At the PBEsol level, tetragonal HgP2Sr2 (I4/mmm) (remark: without LO-TO splitting) shows a highest phonon wavenumber at q = 0 (without LO–TO splitting) of 347 cm-1.

At the PBEsol level, monoclinic AgCuY (C2/m) (remark: without LO-TO splitting) shows a highest phonon wavenumber at q = 0 (without LO–TO splitting) of 220 cm-1.

According to PBEsol, PbSe2 (I4/mcm) (+1.5% uniaxial strain along [100]) (remark: without LO-TO splitting) has a highest phonon wavenumber at q = 0 (without LO–TO splitting) of 258 cm-1.

According to PBEsol, orthorhombic P4TaV2W (Fmm2) (remark: without LO-TO splitting) has a highest phonon wavenumber at q = 0 (without LO–TO splitting) of 429 cm-1.

At the rVV10 level, monoclinic Al2BrClS2 (Cm) (remark: without LO-TO splitting) shows a highest phonon wavenumber at q = 0 (without LO–TO splitting) of 532 cm-1.

At the r2SCAN level, rhombohedral AgBr6Ca2Li (R3) (remark: without LO-TO splitting) shows a highest phonon wavenumber at q = 0 (without LO–TO splitting) of 228 cm-1.

At the HISS level, cubic BaFeO3 (Pm-3m) (-1.2% biaxial strain in the (111) plane) (remark: without LO-TO splitting) shows a highest phonon wavenumber at q = 0 (without LO–TO splitting) of 484 cm-1.

At the SevenNet-0 (machine-learned potential) level, tetragonal GaO2SY (P4mm) (remark: without LO-TO splitting) shows a highest phonon wavenumber at q = 0 (without LO–TO splitting) of 520 cm-1.